At the r²SCAN level, mode I cleavage on (311) in Al (space group #225) (cut across the 1.20 Å interlayer gap) shows a surface broken bond density Db of 53.1 per nm² and an elastic stiffness C′_33 (x′_3 along the plane normal) of 150 GPa. According to r²SCAN+rVV10, cleavage on the (10-10) plane of C (space group P63/mmc) (graphitic structure, a cut that shares one atomic plane's atoms between the two sides) (remark: this cut was chosen for its relaxed work, and a flat one may break fewer bonds) has a surface broken bond density Db of 12.2 per nm². At the r²SCAN level, mode I cleavage on (111) in RuAl (space group #221) (complementary Ru- and Al-terminated surfaces, initial interplanar distance 0.86 Å at the cleavage plane) shows a surface broken bond density Db of 78.0 per nm² and an elastic stiffness C′_33 (x′_3 along the plane normal) of 400 GPa. At the r²SCAN level, mode I cleavage on (110) in TiAl3 (space group #139) (D022 structure, cut between atomic planes 1.35 Å apart, with Al outermost on one side and Ti and Al on the other) shows a surface broken bond density Db of 51.9 per nm² and an elastic stiffness C′_33 (x′_3 along the plane normal) of 292 GPa. At the r²SCAN level, mode I cleavage on (100) in NaCl (space group #225) (interlayer spacing 2.80 Å at the cut, mixed Na/Cl termination on both faces) shows a surface broken bond density Db of 12.8 per nm² and an elastic stiffness C′_33 (x′_3 along the plane normal) of 60 GPa. At the r²SCAN level, mode I cleavage on (111) in Pt (space group #225) (cut across the 2.27 Å interlayer gap) (remark: a lower, probably false magnetic state was set aside) shows a surface broken bond density Db of 44.6 per nm² and an elastic stiffness C′_33 (x′_3 along the plane normal) of 340 GPa.